Simulation summary

Mg-doped m-Hf0.5Zr0.5O2 (P21/c), 3.12 cat% Mg, with 1.56% compensating O vacancies, clamped to the polar phase's (001) plane at +3% biaxial strain, in its own lowest orientation, one quasi-random Zr16Hf15MgO63 cell by HSE06 on r²SCAN+rVV10 geometries (remark: not checked against measurements) -> film energy relative to the polar orthorhombic phase (Pca2_1) film -123.2 meV per formula unit
Zn-doped polar orthorhombic ZrO2 (Pca2₁) with Zn on 3.12% of cation sites and charge-compensating vacancies on 1.56% of O sites, clamped to the polar phase's (111) plane at -2% biaxial strain, in its own lowest orientation, one quasi-random Zr31ZnO63 cell by r2SCAN (remark: not checked against measurements) -> film energy relative to the polar orthorhombic phase (Pca2_1) film 0.0 meV per formula unit